Computed values

(100) Na$_{3}$LiAgCl$_{3}$Br$_{2}$ surface (#44), slab thickness = 7.9 Å; r²SCAN+rVV10; ionization potential: 5.77 eV
PdPtSi2 (P21/m); AM05; density of states within about 0.4 eV of the Fermi level: 0.245 states/eV per atom
ordered Ta$_{0.5}$Nb$_{0.5}$N (#44); DFT-PBEsol (remark: doubtful: it includes the strain energy of another functional's geometry); energy of formation: -1.33 eV per atom
ScBiO$_{2}$Te (#42), neutral V$_\text{Sc}$, -2% biaxial epitaxial strain on (110) (ordered-phase indexing), 25-atom simulation cell, elemental phases as reference; DFT-PBEsol; defect formation energy: 7.27 eV
CdSiN2 (R3m), Ag substituting for Cd, 1 in 7; PW91; calculated gap between filled and empty levels: 0.000 eV
(11$\bar{2}$0) SrAlGeH surface (#156), slab thickness = 4.2 Å; optB88-vdW; calculated band gap: 0.49 eV
ordered Hg$_{0.5}$Zn$_{0.5}$Se$_{0.5}$Te$_{0.5}$ (#156); DFT-PBEsol; volume: 28.4 Å³ per atom
ordered Sn$_{0.5}$Ge$_{0.5}$Se$_{2}$ (#164), Bi$_\text{Sn}$, 1 of 4 replaced; vdW-DF; density of states within about 0.4 eV of the Fermi level: 0.328 states/eV per atom
(110) InTiF$_{4}$ surface (#215), slab thickness = 7.2 Å; DFT-r2SCAN; net moment: 0.17 μB per atom
(100) Fe$_{4}$Co surface (#12), slab thickness = 17.1 Å; DFT-PBEsol (remark: doubtful); density of states within about 0.2 eV of the Fermi level: 0.748 states/eV per atom
(100) BaCuNiAs$_{2}$ surface (#119), slab thickness = 4.2 Å; DFT-PBE; surface energy: 0.59 J/m²
YCuAs$_{2}$ (#129); DFT-PBEsol; density of states within about 0.2 eV of the Fermi level: 0.248 states/eV per atom
LuSc$_{3}$Ga$_{2}$Al$_{2}$O$_{12}$ (#146); DFT-PBE; volume: 10.7 Å³ per atom
ordered Ta$_{0.5}$Nb$_{0.5}$AsP (#8); DFT (LDA) (remark: doubtful: it includes the strain energy of another functional's geometry); energy of mixing from NbAsP and TaAsP in the Cm structure: -1.576 meV/atom
Pb2CuTeO6 (I4/m), P_O (1-fold site), sublattice concentration 1/30; DFT-r2SCAN; net spin moment of the cell: 6 μB; largest spin moment on one atom: 0.635 μB
(100) WTiO$_{4}$ surface (#119), slab thickness = 7.8 Å; DFT (LDA); surface energy: 1.30 J/m²
ordered MnS$_{0.5}$Te$_{0.5}$ (#160); PET-OMat-S (machine-learned potential); shear modulus (Hill average): 6.47 GPa; Young's modulus (Hill average): 17.95 GPa; elastic constant C11: 37.80 GPa; elastic constant C12: 17.74 GPa; elastic constant C13: 20.03 GPa; elastic constant C33: 50.06 GPa
Bi$_{2}$Sb$_{2}$As$_{2}$Se$_{2}$Te$_{7}$, Br$_\text{Se}$ (6-fold site) in a sheet, 1 of 4 replaced; DFT-PBE; work function: 4.18 eV
ordered In$_{0.5}$Ga$_{0.5}$N (#115); PBE+D3; energy of mixing from InN and GaN in the F-43m structure: 51.10 meV/atom
ordered Hf$_{0.75}$Ti$_{0.25}$O$_{2}$ (#71); optB88-vdW (remark: doubtful: it includes the strain energy of another functional's geometry); energy of formation: -3.72 eV per atom
BiSbSTe$_{2}$ (#160), isolated sheet, 1-layer-thick film; PBE+D3(BJ)+SOC (remark: doubtful: it includes the strain energy of another functional's geometry); energy of formation: -0.09 eV per atom
PdPt$_{2}$Ni$_{12}$ (#12); MACE-MPA-0 (machine-learned potential); energy of formation: 0.04 eV per atom
(001) monoclinic Ni$_{3}$Se$_{4}$ surface, slab thickness = 15.8 Å; DFT-PBE; work function: 5.14 eV
WMoSe3Te (Pmn21); rev-vdW-DF2; calculated band gap: 0.68 eV
Cr3Si-type Mo$_{3}$Al; EAM (force field); volume: 16.5 Å³ per atom
(110) Ca$_{3}$BN$_{3}$ surface (#123), slab thickness = 5.1 Å; DFT (LDA) (remark: doubtful: it includes the strain energy of another functional's geometry); surface energy: 0.79 J/m²
Pt$_{4}$Ag$_{4}$MgPb$_{3}$ (#25); MACE-MPA-0 (machine-learned potential); volume: 20.3 Å³ per atom
(11$\bar{2}$0) wurtzite ZnS surface (#186), slab thickness = 7.6 Å; PET-OMAD-S (machine-learned potential); surface energy: 0.45 J/m²
WHfS2Te2 (P-6m2); rev-vdW-DF2; lattice constant a: 3.522 Å; lattice constant c: 13.07 Å
PdNiGe$_{2}$ (#31); PET-OMat-S (machine-learned potential); lowest optical phonon at the zone centre (negative if imaginary): 82.85 cm⁻¹
(110) zinc-blende CuBr surface, slab thickness = 4.0 Å; DFT-HSE06; ionization potential: 5.73 eV
(100) ordered Hf$_{0.5}$Ti$_{0.5}$N surface (#129), slab thickness = 4.7 Å; DFT-PBEsol (remark: doubtful: it includes the strain energy of another functional's geometry); surface energy: 3.14 J/m²